Relaxed structures from a DFT study of Al(N(CH3)2)2 adsorbed on Al/Cu-terminated η2-CuAl(001) (axes b < c < a)

They can include metastable forms and reference structures, such as a clean host or a free molecule. Learned potentials proposed many of the starting structures, and made any amorphous part.

A slab (Al61C4Cu55H12N2), relaxed in rev-vdW-DF2 with the first 80 atoms held:
134
Lattice="11.861 0 0 -5.7262 10.3872 0 0 0 27.5" pbc="T T F"
Al 3.222 1.439 6
Cu 5.719 1.651 6.026
Al -0.295 3.516 6
Cu 2.202 3.728 6.026
Al 8.048 5.594 6
Cu -1.315 5.806 6.026
Al 4.531 7.671 6
Cu 7.028 7.883 6.026
Al 1.013 9.749 6
Cu 3.511 9.961 6.026
Al 8.217 1.863 6.053
Al 4.699 3.94 6.053
Al 1.182 6.018 6.053
Al -2.335 8.095 6.053
Al 6.008 10.173 6.053
Cu 1.074 1.818 7.314
Cu 9.417 3.895 7.314
Cu 5.9 5.973 7.314
Cu 2.382 8.05 7.314
Cu -1.135 10.128 7.314
Cu 10.333 1.429 7.399
Cu 6.815 3.507 7.399
Cu 3.298 5.584 7.399
Cu -0.219 7.662 7.399
Cu -3.737 9.739 7.399
Al 5.745 1.694 8.638
Al 2.228 3.772 8.638
Al -1.29 5.849 8.638
Al 7.054 7.926 8.638
Al 3.536 10.004 8.638
Al 2.954 0.985 8.86
Al -0.563 3.063 8.86
Al 7.78 5.14 8.86
Al 4.263 7.217 8.86
Al 0.745 9.295 8.86
Al 0.163 0.276 9.083
Al 8.507 2.353 9.083
Al 4.989 4.431 9.083
Al 1.472 6.508 9.083
Al -2.046 8.586 9.083
Cu 7.436 0.541 10.321
Cu 3.919 2.618 10.321
Cu 0.401 4.696 10.321
Cu -3.116 6.773 10.321
Cu 5.227 8.851 10.321
Cu 4.834 0.152 10.406
Cu 1.317 2.229 10.406
Cu -2.201 4.307 10.406
Cu 6.143 6.384 10.406
Cu 2.625 8.462 10.406
Al 9.552 0.107 11.668
Cu 0.189 0.319 11.694
Al 2.686 0.531 11.72
Al 6.035 2.185 11.668
Cu 8.532 2.397 11.694
Al -0.832 2.608 11.72
Al 2.517 4.262 11.668
Cu 5.015 4.474 11.694
Al 7.512 4.686 11.72
Al -1 6.34 11.668
Cu 1.497 6.551 11.694
Al 3.995 6.763 11.72
Al -4.518 8.417 11.668
Cu -2.02 8.629 11.694
Al 0.477 8.841 11.72
Cu 7.404 0.486 12.982
Cu 3.886 2.564 12.982
Cu 0.369 4.641 12.982
Cu -3.148 6.718 12.982
Cu 5.195 8.796 12.982
Cu 4.802 0.097 13.067
Cu 1.284 2.175 13.067
Cu -2.233 4.252 13.067
Cu 6.111 6.33 13.067
Cu 2.593 8.407 13.067
Al 0.214 0.362 14.305
Al 8.557 2.44 14.305
Al 5.04 4.517 14.305
Al 1.523 6.595 14.305
Al -1.995 8.672 14.305
Al 5.783 1.76 14.506
Al 2.273 3.855 14.506
Al 7.105 8.007 14.506
Al 3.576 10.069 14.506
Al -1.27 5.882 14.624
Al 2.974 1.03 14.743
Al -0.51 3.076 14.73
Al 7.766 5.193 14.73
Al 4.292 7.256 14.743
Al 0.762 9.324 14.727
Cu 10.241 1.27 16.055
Cu 4.164 3.048 16.138
Cu 6.72 3.349 16.055
Cu 3.183 5.459 16.085
Cu 5.485 9.272 16.138
Cu -3.791 9.578 16.085
Cu 7.681 0.955 16.15
Cu 0.64 5.131 16.153
Cu -2.85 7.192 16.153
Cu -0.295 7.533 16.159
Al 0.574 0.954 17.12
Al 8.913 3.042 17.129
Al 5.384 5.118 17.12
Cu 3.019 1.155 17.243
Al 5.472 1.244 17.224
Cu -0.481 3.171 17.215
Al 1.977 3.376 17.25
Cu 7.836 5.264 17.215
Cu 4.381 7.356 17.243
Al 6.829 7.516 17.25
Cu 0.82 9.421 17.215
Al 3.274 9.547 17.224
Al -1.564 5.384 17.519
Al 1.945 7.12 17.466
Al -1.738 9.295 17.466
Al -0.452 7.265 18.749
N 1.341 6.925 19.423
N -1.617 8.67 19.423
H 0.977 4.83 19.477
H -3.276 7.341 19.477
H 1.88 8.937 19.86
H -0.115 10.114 19.858
C 1.529 5.594 20.042
C -2.873 8.193 20.043
H 2.602 5.327 20.053
H -3.624 9.005 20.054
C 1.98 7.934 20.298
C -1.041 9.718 20.297
H 3.975 0.168 20.412
H 3.056 7.716 20.413
H 1.159 5.593 21.082
H -2.695 7.867 21.083
H 1.512 7.928 21.298
H -0.819 9.305 21.297

A slab (Al61C4Cu55H12N2), relaxed in rev-vdW-DF2 with the first 80 atoms held:
134
Lattice="11.861 0 0 -5.7262 10.3872 0 0 0 27.5" pbc="T T F"
Al 3.222 1.439 6
Cu 5.719 1.651 6.026
Al -0.295 3.516 6
Cu 2.202 3.728 6.026
Al 8.048 5.594 6
Cu -1.315 5.806 6.026
Al 4.531 7.671 6
Cu 7.028 7.883 6.026
Al 1.013 9.749 6
Cu 3.511 9.961 6.026
Al 8.217 1.863 6.053
Al 4.699 3.94 6.053
Al 1.182 6.018 6.053
Al -2.335 8.095 6.053
Al 6.008 10.173 6.053
Cu 1.074 1.818 7.314
Cu 9.417 3.895 7.314
Cu 5.9 5.973 7.314
Cu 2.382 8.05 7.314
Cu -1.135 10.128 7.314
Cu 10.333 1.429 7.399
Cu 6.815 3.507 7.399
Cu 3.298 5.584 7.399
Cu -0.219 7.662 7.399
Cu -3.737 9.739 7.399
Al 5.745 1.694 8.638
Al 2.228 3.772 8.638
Al -1.29 5.849 8.638
Al 7.054 7.926 8.638
Al 3.536 10.004 8.638
Al 2.954 0.985 8.86
Al -0.563 3.063 8.86
Al 7.78 5.14 8.86
Al 4.263 7.217 8.86
Al 0.745 9.295 8.86
Al 0.163 0.276 9.083
Al 8.507 2.353 9.083
Al 4.989 4.431 9.083
Al 1.472 6.508 9.083
Al -2.046 8.586 9.083
Cu 7.436 0.541 10.321
Cu 3.919 2.618 10.321
Cu 0.401 4.696 10.321
Cu -3.116 6.773 10.321
Cu 5.227 8.851 10.321
Cu 4.834 0.152 10.406
Cu 1.317 2.229 10.406
Cu -2.201 4.307 10.406
Cu 6.143 6.384 10.406
Cu 2.625 8.462 10.406
Al 9.552 0.107 11.668
Cu 0.189 0.319 11.694
Al 2.686 0.531 11.72
Al 6.035 2.185 11.668
Cu 8.532 2.397 11.694
Al -0.832 2.608 11.72
Al 2.517 4.262 11.668
Cu 5.015 4.474 11.694
Al 7.512 4.686 11.72
Al -1 6.34 11.668
Cu 1.497 6.551 11.694
Al 3.995 6.763 11.72
Al -4.518 8.417 11.668
Cu -2.02 8.629 11.694
Al 0.477 8.841 11.72
Cu 7.404 0.486 12.982
Cu 3.886 2.564 12.982
Cu 0.369 4.641 12.982
Cu -3.148 6.718 12.982
Cu 5.195 8.796 12.982
Cu 4.802 0.097 13.067
Cu 1.284 2.175 13.067
Cu -2.233 4.252 13.067
Cu 6.111 6.33 13.067
Cu 2.593 8.407 13.067
Al 0.214 0.362 14.305
Al 8.557 2.44 14.305
Al 5.04 4.517 14.305
Al 1.523 6.595 14.305
Al -1.995 8.672 14.305
Al 5.784 1.761 14.533
Al 2.262 3.844 14.527
Al 3.582 10.069 14.527
Al -1.28 5.905 14.584
Al 7.098 7.962 14.583
Al 2.987 1.031 14.739
Al -0.513 3.094 14.736
Al 7.801 5.175 14.715
Al 4.266 7.277 14.736
Al 0.769 9.346 14.74
Cu 10.254 1.293 16.054
Cu 6.739 3.379 16.066
Cu 3.215 5.45 16.054
Cu -0.319 7.554 16.053
Cu -3.783 9.6 16.051
Cu 7.709 0.999 16.177
Cu 4.187 3.079 16.177
Cu 0.639 5.15 16.187
Cu 5.509 9.279 16.184
Cu -2.85 7.226 16.253
Al 0.606 0.987 17.075
Al 8.958 3.115 17.095
Al 5.436 5.194 17.096
Al 1.879 7.24 17.078
Cu 3.052 1.168 17.227
Cu -0.45 3.194 17.24
Cu 7.885 5.323 17.203
Cu 4.322 7.381 17.239
Cu 0.858 9.469 17.229
Al 5.507 1.292 17.278
Al 2.001 3.408 17.31
Al 3.326 9.63 17.31
Al -1.625 9.297 17.445
Al -1.443 5.43 17.525
Al 6.759 7.594 17.523
Al -2.69 7.501 18.836
N -1.53 6.063 19.467
H 0.146 7.37 19.472
N 7.352 7.838 19.463
H -4.157 9.934 19.452
H 8.829 4.62 19.9
H 6.795 5.835 19.913
H 0.491 5.702 20.039
C -4.716 9.187 20.036
H 6.071 9.448 20.019
C -0.25 6.522 20.051
C -2.097 5.005 20.333
C 6.689 6.844 20.337
H -1.39 4.162 20.426
H 5.611 7.066 20.426
H -0.393 6.85 21.095
H -4.361 9.226 21.08
H -2.304 5.402 21.343
H 7.135 6.859 21.347
